First-principles data

At the PET-MAD-S 1.6 (machine-learned potential) level, CsCl-type TlBr shows a bulk modulus K of 20 GPa. Experimentally, it has a bulk modulus of 22.25 GPa (CsCl type, single crystal, 298 K, adiabatic, ultrasonic pulse).
At the PET-OMat-S (machine-learned potential) level, TiPdSi$_{2}$ [Pmmm] shows a bulk modulus K of 143 GPa.
At the PBEsol level, Na2ClBr [R-3m] (on the lattice of Ag2ClBr) shows a bulk modulus K of 37 GPa.
At the MACE-MPA-0 (machine-learned potential) level, PtAg$_{2}$NiSi$_{4}$ [Pm] shows a bulk modulus K of 76 GPa.
At the PET-OMat-S (machine-learned potential) level, B2 RuTi shows a bulk modulus K of 206 GPa.
According to MACE-MPA-0 (machine-learned potential), LuInGa$_{2}$O$_{6}$ [R3] has a bulk modulus K of 154 GPa.
According to PET-OMat-S (machine-learned potential), CaMg2Sb2 [P-3m1] has a bulk modulus K of 40 GPa.
According to PET-OMat-S (machine-learned potential), GaBP$_{2}$ [R3m] has a bulk modulus K of 104 GPa.